Computed values

Formula; Symmetry; System; Theory; Remark; Result
alpha-Ge; -; V_Ge-Bi_Ge associate, at the measured lattice, charge 0, spin 1/2, about Cs symmetry, nucleus: Ge with 4 Ge at 2.45 to 2.48 Å, 4.2 Å from the atom with the most spin, mean of 2 alike; PBEsol on HSE06 geometries; "probably depends on the cell's size; sensitive to the k-mesh; rough, as it's sensitive to the k-mesh; the isotropic part lacks core polarization"; "isotropic hyperfine coupling A_iso of the ⁷³Ge nucleus -2.86 MHz; b(⁷³Ge) (hyperfine tensor with A∥ = a + 2b) -1.11 MHz"
GaInZnO4; R3m, rhombohedral; point defect Pb_Zn, ordered model, q = +2; DFT-r2SCAN; -; "on-site IFC of Pb (softest axis) 22.8 eV/Å²; Pb self-force constant in the principal direction of intermediate stiffness 22.8 eV/Å²; Pb self-force constant along the stiffest principal axis 24.8 eV/Å²"
the reaction (CH3)2NNH2* → CH3N(CH2)NH2* + H* on Rh(111) precovered with 9.9 F per nm²; -; 1.01 nm² cell; harmonic transition-state theory on r2SCAN+rVV10//rev-vdW-DF2; "the same calculation in rev-vdW-DF2 missed its lab check on clean surfaces' barriers; any barrier to entering the layer is left out; the slab's lower magnetic state isn't used; may be too fast, as any rise to the separated fragments isn't counted"; log10 of the reactive sticking probability at 300 °C, assuming no blocking by the layer 0.0
PtSSe stacked AbC BaC on a HfS2 layer, its S side down and Se side up (S-Pt-Se); -; site order bottom to top, uppercase = anion, coherently strained layers; HSE06-D3(BJ) on r2SCAN+rVV10 geometries; "not checked against measurements; sensitive to the layer spacing, which this method didn't relax"; ΔE vs. AbC AcB stacking 6.65 meV per unit cell
cubic BAs; F-43m, cubic; V_B-C_As associate, charge -1, C3v symmetry, local vibrational mode: the 4th highest of 5, in a phonon gap; DFT-r2SCAN; "its lab check passed, but had no case like this; the ground state's spin is unsure; another spin is lower in r2SCAN"; harmonic isotopic shift Δν relative to ¹²C on ¹³C labeling of the defect's C atom -10.7 cm⁻¹
GaS monolayer on a polar single-layer CuGaP2Se6 substrate; -; √3×√3 on 1×1, 30° rotation, polar layer bearing the strain, dipole-toward-GaS state minus dipole-away-from-GaS state; rev-vdW-DF2 with spin-orbit coupling; not checked against measurements; change in the site-averaged electrostatic potential difference (GaS minus polar layer) 0.251 V
clean Co(0001) single-crystal surface; -; ordered monolayer of the thiol C6H5F9S (R-SH → RS* + ½ H2, R = 1H,1H,2H,2H-perfluorohexyl), 1-molecule cell, 2.72 molecules/nm²; BEEF-vdW on rev-vdW-DF2 geometries; "not checked against measurements; uncertain by about 0.2 μB"; adsorbate-induced shift in the spin moment of the FM slab -0.5 μB per molecule
am-Ga2O3; -; "Ga atom (bonded to 5 O; to 4 O without the defect; 3.76 Å from the defect) at an O vacancy (charge 0; the missing O was bonded to 3 Ga; nearest metals Ga at 1.4 Å, Ga at 1.7 Å, Ga at 2.3 Å, Ga at 3.0 Å and Ga at 3.6 Å)"; LAK on r2SCAN geometries; "such values missed their lab check; a learned potential made the glass"; NQCC C_Q for Ga-71 -18.0 MHz
MoO2Cl2(ads) → MoOCl2(ads) + O(ads) on Mo(110) at an Al precoverage of 14.3 nm⁻²; -; 1.12 nm² surface supercell; r2SCAN+rVV10//rev-vdW-DF2; the same calculation in rev-vdW-DF2 missed its lab check on clean surfaces' barriers; "ETS − E(gas-phase reactant) -3.68 eV; transition-state energy relative to that on the clean surface, both referenced to the gas phase 1.53 eV"
α-cristobalite SiO2(101) with a single-silanol density of 4.9 nm⁻²; -; "band of the O-H stretch of weakly hydrogen-bonded OH bonded to Si (the higher in wavenumber of 2 such; 2 modes per cell) at the reacting site before the step O-HfCl3* + O → O-HfOCl2* + Cl (earlier: HfCl4 binds at O-H and loses Cl as HCl), 1.6 nm² supercell"; rev-vdW-DF2; -; bond length averaged over the stretching bonds 0.974 Å
bond scission in SiH3N(CH3)2* yielding SiH2N(CH3)2* + H* on Si-terminated NbSi2(10-12) after adsorption of an additional 13.7 Si atoms nm⁻²; -; 1.53 nm² surface supercell; RPBE//rev-vdW-DF2; "the layer has a lower arrangement that the search missed; the barrier may be too high, as the path starts above the reactants' lowest state"; ETS − E(gas-phase reactant) 0.78 eV
IrAl; Pm-3m; Sn migration by the vacancy mechanism, starting from Sn on Ir's site and a vacancy of Ir, whose lowest pair has Sn moved to Al's site; optB86b-vdW on r2SCAN geometries; "the same calculation in r2SCAN missed its lab check; may not be converged with the cell's size"; diffusion activation energy at constant vacancy concentration 3.62 eV
amorphous indium zinc oxide with an atomic In:Zn ratio of 1:2; -; "In atom (bonded to 6 O; 3.76 Å from the defect) at an O vacancy holding two H (charge +2; as one H on metal and a hydroxyl; the missing O was bonded to 1 In and 3 Zn; nearest metals Zn at 1.9 Å, Zn at 2.0 Å, In at 2.2 Å, Zn at 2.2 Å and Zn at 2.8 Å)"; DFT-r2SCAN; "such values missed their lab check, which had only other elements; a learned potential made the glass; the sign means little, as η is near 1"; "¹¹⁵In quadrupolar coupling constant C_Q -149 MHz; EFG tensor asymmetry 0.97"
O vacancy with added 2 H near the interface of SiO2 on relaxed Si0.5Ge0.5(001); -; at a depth of 0.0 Å in amorphous SiO2 from interface 1; DFT-r2SCAN; "one site in one model; this method missed its lab check"; "d(Si-H), q = 0 1.479 Å; Si-H stretch harmonic vibrational frequency in the 0 charge state 2223 cm⁻¹; anharmonically corrected Si-H stretching frequency, q = 0 2152 cm⁻¹; harmonic Si–deuterium stretch wavenumber, q = 0 1599 cm⁻¹; Si-D local vibrational mode (LVM) frequency with anharmonic correction, charge state 0 1563 cm⁻¹"
Mg3CdTe4; P-43m; Ti on Cd's site, an ordered alloy; DFT-HSE06; this method missed its lab check; minimum stable charge q_min 0.00 e
RuCl2(CO)3 adsorbed on Ru(0001) precovered with 3.9 C2H5 per nm²; -; 1.02 nm² cell; RPBE//rev-vdW-DF2; "the same calculation in rev-vdW-DF2 missed its lab check on clean surfaces; an adsorbed state may be short-lived; it may split as it lands"; E_ads − E_ads(clean surface), positive if weaker 1.35 eV
Ru(C6H6)(chd) adsorbed on Al-terminated RuAl(100) precovered with 4.3 C2H5 per nm²; -; 1.61 nm² cell, chd: 1,3-cyclohexadiene; rev-vdW-DF2; -; "net Bader charge of the adsorbate -0.02 e; work function shift upon adsorption -0.16 eV; harmonic ν_max of the adsorbate 3099 cm⁻¹"
amorphous In-Ga-Zn oxide (In:Ga:Zn = 1:1:2); -; "Ga atom (bonded to 3 O; to 4 O without the defect; 2.41 Å from the defect) at an O vacancy holding one H (charge +1; as H on metal; the missing O was bonded to 2 Ga and 1 Zn; nearest metals Ga at 1.7 Å, Zn at 2.1 Å, Ga at 2.4 Å, Zn at 3.5 Å and Zn at 3.6 Å)"; DFT-r2SCAN; "not checked against measurements; a learned potential made the glass; without the cell's charged background, about 0.2 eV higher per unit of positive charge; with the core hole its sign may differ"; "initial-state Ga 1s core-level shift (CLS) from the mean Ga binding energy in the defect-free film 0.84 eV; defect-induced initial-state shift in the Ga 1s binding energy of the same atom 1.10 eV"
(111)-oriented nickel with a clean surface; -; etch step CF4(g) → CF3 (on 1 Ni) + F (on 3 Ni) (CF4 breaking its C-F bond), surface unit cell of 0.83 nm²; r2SCAN+rVV10; -; "zero-point correction to the activation barrier from the adsorbed state -0.10 eV; ZPE correction to ETS (referenced to separated reactants) -0.09 eV; zero-point energy change upon adsorption prior to reaction 0.01 eV; ZPE correction to the reaction energy (separated reactants → product) -0.07 eV"
diamond cubic Si; Fd-3m, cubic; Ni_i-As_Si associate, total spin moment of 0 μB in the +1 charge state and 1 μB in the 0 charge state; HISS; "the pair isn't bound at some charges; depends on the cell's size; such values missed their lab check"; "classical (Franck-Condon) emission energy for radiative hole capture at charge 0 1.39 eV; E_opt (vertical), hole photoionization to the valence band from charge +1 1.41 eV"
F_O in amorphous In-Ga-Zn-O (In:Ga:Zn = 4:2:3); -; O site originally coordinated by Zn (1.94 Å) and three In (2.12, 2.24 and 2.28 Å); DD-PBE0; "a learned potential made the glass; not checked against measurements; one site in one model"; Fermi level, counted upwards from the conduction band minimum, at which the ion takes two electrons and parts into a neutral O vacancy and a distant ion (charge +1) 0.15 eV
ClF3 bound to hydroxylated bixbyite-phase Y2O3(111), areal density of bridging OH 3.1/nm²; -; 0.52 intact molecules per nm²; ωB97M-V//r2SCAN+rVV10; "not checked against measurements; at best metastable, as a reacted form is lower in r2SCAN+rVV10"; binding energy to the surface (negative if bound) -1.91 eV
tetragonal (P42/nmc) ZrO2; -; clamped to the polar phase's (101) plane at 0% biaxial strain, in its own lowest orientation; HSE06 on r2SCAN+rVV10 geometries; not checked against measurements; "shift of the highest occupied level from its position in the polar Pca2_1 film, using anion alignment -0.21 eV; CBM position referenced to the CBM of the polar Pca21 film, using anion alignment 0.00 eV"
SiO2/relaxed Si0.25Ge0.75(001); -; "Ge dangling bond (backed by two Ge and one Si) (charge -1; 0.3 Å into the Si0.25Ge0.75 from the interface; nearest its centre are Ge at 0.0 Å, Si at 2.4 Å and Ge at 2.5 Å) in a stack"; PBEsol on HSE06 geometries; "atoms' shifts narrowly missed their lab check; one small model of the interface; the alloy is an ordered stand-in"; "defect-induced initial-state Ge 2p core-level shift for one atom 0.0 Å from the defect center -1.12 eV; defect-induced initial-state Si 2p core-level shift for one atom 2.4 Å from the defect center -0.66 eV; initial-state contribution to the defect-induced Ge 2p binding-energy shift ΔEB of an individual atom 2.5 Å from the defect center (algebraically lower of 2 distinct shifts at that distance) -0.57 eV; initial-state ΔBE(Ge 2p) due to the defect (single atom, higher ΔBE of 2 site types 2.5 Å from defect center) -0.51 eV; defect-induced initial-state O 1s core-level shift for one atom 3.2 Å from the defect center -0.31 eV; defect-induced initial-state O 1s core-level shift for one atom 3.3 Å from the defect center -0.50 eV"
amorphous InGaZnO_x (In/Ga/Zn molar ratio 3/2/1); -; "In atom (bonded to 5 O; 3.59 Å from the defect) at interstitial H (charge +1; as a hydroxyl; nearest metals Ga at 2.4 Å, In at 2.5 Å, In at 2.8 Å, In at 2.9 Å and In at 3.0 Å)"; HSE06 on r2SCAN geometries; "such values missed their lab check, which had only other elements; a learned potential made the glass"; ¹¹⁵In quadrupolar coupling constant C_Q 261 MHz
amorphous In-Ga-Zn oxide (In:Ga:Zn = 3:1:1); -; "O atom (neighbours Zn at 1.84 Å (which has 3 O), Zn at 1.89 Å (4 O), In at 2.07 Å (5 O); 2.65 Å from the defect) at an O vacancy (charge 0; the missing O was bonded to 3 In and 1 Zn; nearest metals In at 1.8 Å, In at 2.1 Å, Zn at 2.4 Å, In at 2.4 Å and Ga at 2.9 Å)"; r2SCAN with a full core hole; "such values missed their lab check; a learned potential made the glass"; "chemical shift of the O K absorption edge onset vs. the same atom with the defect absent -0.19 eV; O K-edge NEXAFS centroid shift referenced to the same atom without the defect 0.02 eV"
AlCu; C2/m, monoclinic; Cl at a vacancy of Al near Al on Cu's site, replacing one 2a Cu atom, cell with β = 125°; PBEsol + defect scattering theory; not checked against measurements; average residual resistivity per at.% over crystal directions, dilute limit 17.0 μΩ cm per at.%
amorphous In-Zn oxide (In:Zn = 1:3); -; Zn atom (bonded to 5 O at 1.96 to 2.16 Å), defect-free, quenched sample 6; DFT-r2SCAN; "such values missed their lab check; a learned potential made the glass"; "C_Q (e²qQ/h) of ⁶⁷Zn 25.4 MHz; EFG tensor asymmetry 0.48"
amorphous InGaZnO_x (In/Ga/Zn molar ratio 5/1/3); -; random atom, in the absence of defects; LAK ΔSCF on r2SCAN geometries; "not checked against measurements; a learned potential made the glass"; "maximum ΔEB(In 3d) over 12 sites, referenced to the mean for In in the defect-free film 0.41 eV; In 3d binding energy shift scatter (1σ, 12 sites) 0.22 eV; In 3d ⟨ΔEb⟩ over the 7 sites with bonds to 5 O (zero at the mean In binding energy of the film without defects) -0.03 eV; In 3d ⟨ΔEb⟩ over the 5 sites with bonds to 6 O (zero at the mean In binding energy of the film without defects) -0.09 eV; ΔEB(O 1s) relative to the O average in the defect-free film (mean of 48 sites) -0.04 eV; minimum ΔEB(O 1s) over 48 sites, referenced to the mean for O in the defect-free film -0.89 eV"
bare MgO(100) surface; -; ordered monolayer of the phosphonic acid C6H7O3P (R-PO(OH)2 → RPO3H* + H*, R = phenyl, H* on a surface anion), 2-molecule cell, 4.55 molecules/nm²; optB88-vdW on rev-vdW-DF2 geometries; "this kind of calculation missed its lab check; such changes were mostly too negative; protons moved, so the layer isn't quite the equation's product; the molecules pull a cation off the surface, and may etch it"; change in work function after coating, taken as the vacuum-level step with band bending neglected -0.83 eV
amorphous Ga-Zn oxide (Ga:Zn = 1:5); -; "Zn atom (bonded to 4 O; 3.73 Å from the defect) at an O vacancy holding two H (charge 0; as two H on metals; the missing O was bonded to 4 Zn; nearest metals Zn at 1.6 Å, Zn at 2.1 Å, Zn at 2.1 Å, Zn at 2.7 Å and Zn at 3.5 Å)"; DFT-r2SCAN; "not checked against measurements; a learned potential made the glass; includes a lasting rearrangement of the glass; with the core hole its sign may differ"; "initial-state Zn 1s core-level shift (CLS) from the mean Zn binding energy in the defect-free film -0.07 eV; defect-induced initial-state shift in the Zn 1s binding energy of the same atom 0.01 eV"
wurtzite ZnO, clean (10-10) surface; -; ordered monolayer of the carboxylic acid C11H5F17O2 (R-COOH → RCOO* + H*, R = 1H,1H,2H,2H-perfluorodecyl, H* on a surface anion), 2-molecule cell, 2.39 molecules/nm²; rev-vdW-DF2; "this kind of calculation missed its lab check; such tilts were far too large"; average angle between the molecular tails and the surface normal 56.5 deg